Simulation summary

Compound, Symmetry, Case, Method, Calculated band-gap energy [eV]
Mg-Zn compound Mg7Zn, P-6m2, "+1% strain along [1-100], no Poisson relaxation", DFT-LDA, 0.00
Ga3Al3P4As2, P3m1, -, HLE17, 1.91